Simulation summary

Ta2Re2S6TeSe (Cm) by r²SCAN+D3(BJ) -> volume 20 Å³/atom
Ir₄NiCu (No. 156) by TM (remark: doubtful: the cell isn't fully relaxed) -> energy of formation 0.1 eV/atom
Hf₄FeAl₂O (No. 164) by DFT-PBEsol -> density of states within about 0.2 eV of the Fermi level 0.592 states/eV per atom, spin polarisation near the Fermi level -4.68 %, largest spin moment on one atom 0.265 μB
Y₆IrTeSe (No. 190) by DFT-PBEsol -> energy of formation -0.9 eV/atom